{"compound": "Sn at the Σ3(111)[1-10] coherent twin boundary in fcc Ir", "system": "solute in place of Ir, solute density per area 5.21 nm⁻²", "method": "LAK + Landauer transport", "remark": "the same calculation in r2SCAN missed its lab check on pure metals' clean boundaries; may not be converged", "ΔγGB (specific resistance change from the clean GB) [fΩ m²]": 0.476, "specific resistance (resistance × area) [fΩ m²]": 0.576, "mean electron reflectance [%]": 51.7, "ballistic Landauer conductance per unit area [×10¹⁵ S/m²]": 0.8982}